First-principles data

Q: What does r2SCAN give for the oxygen interstitial (O_{i}) in trimolybdenum silicide [Pm-3n] (other low-energy O position, 1 Si + 3 Mo coordination, distance to nearest ideal Si site 1.25 Å)?
A: The minimum O-Si distance is 1.66 Å and the minimum O-Mo distance is 2.07 Å.

Task: estimate the r2SCAN result for the O interstitial at the (110) twin boundary of MnP-type NiSi (1.47 solutes per nm² of boundary).
Answer: shortest O–Si interatomic distance 1.76 Å, net Bader charge of the O solute atom -1.77 e and Δδn (normal expansion, relative to clean GB) 0.08 Å

Q: What does r2SCAN give for oxygen hopping between interstitial positions in titanium disilicide [Cmcm] (highest TS for [001] diffusion, O coordination: 3 Si + 1 Ti)?
A: The minimum O-Si distance is 1.68 Å, the minimum O-Ti distance is 2.02 Å, the distance from O to the nearest ideal Si lattice site is 1.12 Å and the site-to-site distance d for the O jump is 1.34 Å.